First-principles data

When an F atom (in F5Mo; bonded to Mo, and to Al of the surface; one of 3 alike) of the adsorbed product of the step MoF6 → MoF5* + F* on bare α-Al2O3(0001) (coverage 0.73 per nm²) is calculated with PBEsol ΔSCF on r2SCAN+rVV10 geometries (remark: not checked against measurements; the product may have lower forms; less sure, as electrons probably drifted into a level that the hole pulls down), the F 1s core-level shift (CLS) from the line of F bound to Mo in gas-phase MoF6 is -2.24 eV.
When an F atom (bonded to Si; one of 2 alike) of intact adsorbed SiF2 on clean Ru(0001) (areal coverage of 0.99 per square nanometer) is calculated with RPBE ΔSCF on r2SCAN+rVV10 geometries (remark: not checked against measurements), the F 1s binding energy plus the adsorbate-free surface's work function minus the 1s binding energy of F bonded to Si in gaseous SiF2 is -3.08 eV.
We ran PBEsol ΔSCF on r2SCAN+rVV10 geometries on an F atom (bonded to C; one of 6 alike) of intact adsorbed hexafluoroacetylacetone (enol) on fluorinated monoclinic HfO2(-111), with 18.3 F per nm² (coverage 0.76 per nm²) (remark: not checked against measurements; the surface is metastable, as it has a lower form; a bond of the surface opens) and found that its F 1s core-level shift vs. C-bonded F lying 1.34 Å from its non-hydrogen neighbour in gaseous Hhfac is -0.20 eV.
When an F atom (bonded to Si of the surface) of reacted F2 (split into CH3F (with CH3 from the slab, with no bond to the surface) and F (on Si)) on (101)-oriented α-cristobalite SiO2 with 4.9 × 10¹⁴ surface Si-CH3 groups/cm² (areal coverage of 0.61 per square nanometer) is calculated with HSE06 ΔSCF on r2SCAN+rVV10 geometries (remark: not checked against measurements; other products may be lower), the F 1s binding energy shift relative to F bonded to F in gas-phase F2 is -5.13 eV.
When a defect pair of a carbon vacancy defect and carbon-site fluorine in 4H-SiC (4H polytype, charge -1, on the C site with 4 Si at 1.89 Å, atom: F with 1 Si at 1.62 Å, part of the defect) is calculated with PBEsol ΔSCF on r2SCAN geometries (remark: such values missed their lab check, which had only other elements), the F 1s BE shift referenced to the fluorine-on-carbon defect with charge +1 is -1.98 eV.
We ran PBEsol ΔSCF on r2SCAN+rVV10 geometries on an F atom (bonded to Zr of the surface; accepting an H bond from O) of reacted HF (split into F (on Zr) and H (on O)) on ZrO2(-111) (monoclinic, hydroxylated, bridging OH at 4.5 nm⁻²) (areal coverage of 0.75 per square nanometer) (remark: not checked against measurements; other products may be lower) and found that its F 1s core-level shift (CLS) from the line of F bound to H in gas-phase HF is -5.43 eV.
We ran PBEsol ΔSCF on r2SCAN+rVV10 geometries on an F atom (in a molecule with no bond to the surface; bonded to C; one of 3 alike) of intact adsorbed CHF3 on InGaZnO4 (amorphous, bare surface) (areal coverage of 0.86 per square nanometer) (remark: not checked against measurements; one small patch, and a learned potential made the glass) and found that its F 1s core-level shift (CLS) from the line of F bound to C in gas-phase CHF3 is -0.51 eV.
When an F atom (in F3S; bonded to S; F-S 1.75 Å; one of 2 alike) of reacted SF6 (split into F3S (on Si) and 3 × F (on Si)) on clean Si(100)-p(2×2) surface with asymmetric dimers (areal coverage of 0.85 per square nanometer) is calculated with r2SCAN ΔSCF on r2SCAN+rVV10 geometries (remark: not checked against measurements; other products may be lower), the F 1s core-level shift (CLS) from the line of F bound to S in gas-phase SF6 is -5.56 eV, the F 1s binding-energy shift excluding final-state relaxation, relative to F bound to S in gaseous SF6 is -2.37 eV and the screening contribution to the F 1s binding energy shift with respect to F bound to S in gaseous SF6 is -3.19 eV.
When an F atom (in F5Mo; bonded to Mo, and to Al of the surface; F-Mo 2.06 Å, F-surface Al 1.84 Å) of reacted MoF6 (split into F5Mo (on Al and Ru) and F (on Al and Ru)) on clean RuAl(110) surface (areal coverage of 1.00 per square nanometer) is calculated with r2SCAN ΔSCF on r2SCAN+rVV10 geometries (remark: not checked against measurements; other products may be lower), the F 1s binding energy plus the adsorbate-free surface's work function minus the 1s binding energy of F bonded to Mo in gaseous MoF6 is -3.34 eV, the ΔBE_initial(F 1s) vs. F bonded to Mo in MoF6(g), with Φ of the adsorbate-free surface added is -1.05 eV and the electronic relaxation part of the work-function-corrected fluorine 1s XPS shift vs. F attached to Mo in MoF6 vapour (Φ of the adsorbate-free surface added) is -2.29 eV.